Task: estimate the r2SCAN+rVV10 result for CoAuSn₂ [P-3m1, #164].
Answer: density 10.73 g/cm³, energy above competing phases 22 meV/atom, cohesive energy 3.99 eV/atom and states at Fermi level 0.47 per eV per atom

Q: What does r2SCAN give for YZrFe₄ [F-43m, #216]?
A: The density is 7.09 g/cm³, the energy above competing phases is 34 meV/atom, the cohesive energy is 4.82 eV/atom and the states at Fermi level is 0.31 per eV per atom.

Q: What does r2SCAN give for BaTbAgTe₃ [Cmcm, #63]?
A: The density is 6.63 g/cm³ and the energy above competing phases is -30 meV/atom.

Task: estimate the r2SCAN+rVV10 result for double perovskite Ba₂ZnMoO₆.
Answer: density 6.70 g/cm³, energy above competing phases -22 meV/atom and cohesive energy 5.59 eV/atom